First-principles data

Measurements on ZnTiO3 (R-3) find a band gap of 3.1 eV.
Q: What does HISS give for LiNbO3-type ZnTiO3 (space group R3c)?
A: The theoretical energy band gap is 5.39 eV.

Q: What does HSE06 give for CaAgP (space group P6$_3$/mmc)?
A: The theoretical energy band gap is 0.83 eV.

Q: What does HSE06 give for LiTaIrIn (space group F-43m)?
A: The theoretical energy band gap is 1.56 eV.

Task: estimate the LDA result for ordered Mg$_{0.4}$Cd$_{0.4}$Hg$_{0.2}$Te (space group Imm2) ((100) plane strained biaxially by +1.6%, remaining dimensions unchanged).
Answer: theoretical energy band gap 0.68 eV